Computed values

When a neutral vacant Ni site (site 4 of 5) in Mn2FePdNi8 [Amm2, no. 38] (24-site supercell) is calculated with DFT-HSE06 (remark: doubtful: the cells may be in different spin or electronic states, so their differences needn't come from the stated change), the density of states within about 0.4 eV of the Fermi level is 0.273 states/eV per atom, the spin polarisation near the Fermi level is -20.13 %, the net spin moment of the cell is 34.93 μB and the largest spin moment on one atom is 4.042 μB.
We ran DFT-HSE06 on K substituting for Cs (next to 6 Br) in Cs5AgBr4 [I4/mmm] (10% K) and found that its theoretical widest gap near the Fermi level is 1.997 eV and its theoretical gap between filled and empty levels is 1.997 eV.
When Zr substituting for Nb in SrNbIr2Al [I-4m2] (1 in 5) is calculated with DFT-r2SCAN, the lattice constant a is 4.261 Å, the lattice constant c is 11.16 Å, the mean distance from the doped site to its 4 nearest neighbours is 2.656 Å and the change in volume per atom is 0.901 %.
When the (110) surface plane of MgZr2Pt [P4mm, no. 99] (7.0 Å slab) is calculated with mBEEF, the density of states within about 0.2 eV of the Fermi level is 0.891 states/eV per atom.
When a vanadium-on-Ti substitution in CaTi2O4 [Cmcm, no. 63] (1-in-12 replacement) is calculated with HSE12s, the net spin moment of the cell is 1 μB and the largest spin moment on one atom is 2.238 μB.
We ran HSE12s on an I-on-Br substitution in InSb2O4Br [P4/mmm, no. 123] (1-in-4 replacement) and found that its theoretical widest gap near the Fermi level is 1.853 eV and its theoretical gap between filled and empty levels is 1.853 eV.
When a neutral vacant N site (next to 2 Al and 2 In) in In2GaAl2N5 [I-4m2, no. 119] (50-atom supercell, referenced to the pure elements) is calculated with DFT-r2SCAN, the defect formation energy is 3.36 eV.
When Al3PAs2 [C2/m, no. 12] is calculated with DFT-r2SCAN, the lattice constant a is 6.336 Å, the lattice constant b is 11.10 Å, the lattice constant c is 3.642 Å, the density is 4.148 g/cm³, the mean distance to the nearest neighbour is 2.556 Å and the mean distance from Al to its 6 nearest neighbours is 2.596 Å.